Computed values

Q: What does r²SCAN ΔSCF on r²SCAN+rVV10 geometries give for a surface Zn atom (bonded to 3 O, and to Cl of the adsorbate; 0.2 Å below the adsorbate-free surface's top heavy atom) beside the adsorbed product of the step Si2Cl6 → SiCl3* + SiCl3* (SiCl3 = trichlorosilyl) on bare wurtzite ZnO(10-10) (coverage 0.75 per nm²) (remark: its lab check passed, but had no case like this; the product may have lower forms)?
A: The Zn 2p3/2 core-level shift with respect to the substrate line is 0.84 eV, the Zn 2p3/2 CLS in the initial-state approximation, relative to the substrate peak is 0.82 eV and the final-state term of ΔEB(Zn 2p3/2) relative to the substrate peak is 0.02 eV.